Simulation summary

Q: What does r²SCAN give for orthorhombic indium monosulfide (temperature: 300, carriers: holes, doping: 19)?
A: The p-type power factor anisotropy at 300 K (AMSET, best-axis peak over worst-axis value at the same doping) is 2.3, the p-type zT_max at 300 K for an assumed κ<sub>lat</sub> is 0.28, the deformation potential constant for holes is 2.4 eV and the high-frequency dielectric constant used as input to AMSET is 8.5.

Q: What does r²SCAN give for Rb2TiTeO6 (R3) (temperature: 300, carriers: holes, doping: 19)?
A: The p-type power factor anisotropy at 300 K (AMSET, best-axis peak over worst-axis value at the same doping) is 1.1, the p-type zT_max at 300 K for an assumed κ<sub>lat</sub> is 0.09, the deformation potential constant for holes is 2.2 eV, the high-frequency dielectric constant used as input to AMSET is 3.4, the ε<sub>s</sub> (AMSET input) is 9.6 and the ħω_po is 45 meV.

Q: What does r²SCAN give for Ni<sub>3</sub>Ta<sub>2</sub>Se<sub>8</sub> (Pbam) (temperature: 300, carriers: holes, doping: 19)?
A: The p-type power factor anisotropy at 300 K (AMSET, best-axis peak over worst-axis value at the same doping) is 11.1, the p-type zT_max at 300 K for an assumed κ<sub>lat</sub> is 0.40, the deformation potential constant for holes is 1.3 eV, the high-frequency dielectric constant used as input to AMSET is 14.5, the ε<sub>s</sub> (AMSET input) is 16.3 and the ħω_po is 17 meV.

Q: What does AMSET without the carriers' screening of phonons (r2SCAN's bands fitted to HSE06's, with spin-orbit coupling) give for GaZnAgTe<sub>3</sub> (Cm)?
A: The p-type power factor anisotropy at 300 K (AMSET, best-axis peak over worst-axis value at the same doping) is 63.8, the maximum p-type power factor along the best axis at 300 K from AMSET is 14.3 μW/(cm K²), the AMSET-predicted p-type electrical conductivity at a carrier density of 10¹⁹ cm⁻³ and T = 300 K is 138 S/cm and the AMSET carrier mobility at a p-type doping level of 10¹⁹ cm⁻³ and T = 300 K is 86 cm2/V·s.

Task: estimate the r²SCAN result for ZnAlON (Pmc21) (temperature: 300, carriers: holes, doping: 19).
Answer: p-type power factor anisotropy at 300 K (AMSET, best-axis peak over worst-axis value at the same doping) 137.8, p-type zT_max at 300 K for an assumed κ<sub>lat</sub> 0.18, deformation potential constant for holes 3.2 eV, high-frequency dielectric constant used as input to AMSET 4.2, ε<sub>s</sub> (AMSET input) 9.1 and ħω_po 71 meV

Task: estimate the r²SCAN result for BeGeP2 (I-42d) (temperature: 300, carriers: holes, doping: 19).
Answer: p-type power factor anisotropy at 300 K (AMSET, best-axis peak over worst-axis value at the same doping) 1.0, p-type zT_max at 300 K for an assumed κ<sub>lat</sub> 0.73, deformation potential constant for holes 2.2 eV, high-frequency dielectric constant used as input to AMSET 9.6 and ε<sub>s</sub> (AMSET input) 10.7

Q: What does r²SCAN give for Ga<sub>4</sub>GeSb<sub>2</sub>Se (I-42m) (temperature: 300, carriers: holes, doping: 19)?
A: The p-type power factor anisotropy at 300 K (AMSET, best-axis peak over worst-axis value at the same doping) is 1.1, the p-type zT_max at 300 K for an assumed κ<sub>lat</sub> is 0.38, the deformation potential constant for holes is 1.9 eV and the high-frequency dielectric constant used as input to AMSET is 14.4.

Task: estimate the r²SCAN result for ordered BeGeAs<sub>0.5</sub>P<sub>1.5</sub> (C2) (temperature: 300, carriers: holes, doping: 19).
Answer: p-type power factor anisotropy at 300 K (AMSET, best-axis peak over worst-axis value at the same doping) 1.2, deformation potential constant for holes 1.8 eV, high-frequency dielectric constant used as input to AMSET 10.0, ε<sub>s</sub> (AMSET input) 11.1, ħω_po 43 meV and longitudinal elastic stiffness given to AMSET 178 GPa

Task: estimate the r²SCAN result for wurtzite-stannite copper cadmium germanium sulfide (temperature: 300, carriers: holes, doping: 19).
Answer: p-type power factor anisotropy at 300 K (AMSET, best-axis peak over worst-axis value at the same doping) 1.9, p-type zT_max at 300 K for an assumed κ<sub>lat</sub> 0.15, deformation potential constant for holes 1.7 eV, high-frequency dielectric constant used as input to AMSET 7.9, ε<sub>s</sub> (AMSET input) 10.3 and ħω_po 30 meV